Calculated properties

Calculations on Ar migration by the interstitial mechanism in Ru2Al3 (space group I4/mmm) (in the slowest direction, along [001]) with r²SCAN+rVV10 + harmonic transition-state theory on rescaled r²SCAN geometries and vibrations (remark: not checked against measurements; the small cell strains the interstitial, raising its energy; the small cell strains the saddle, raising its energy; a lower path may have been missed; most of the impurity would be trapped at vacancies, so a measured diffusivity would be lower) yield a log10 of the diffusion coefficient in m²/s at 100 °C of -32.3, a log10 of the diffusion coefficient in m²/s at 400 °C of -20.5, a log10 of the diffusion coefficient in m²/s at 800 °C of -15.1, an Arrhenius activation energy Ea of diffusion at 400 °C of 1.94 eV and a log₁₀[D₀/(m² s⁻¹)] at 400 °C of -6.0.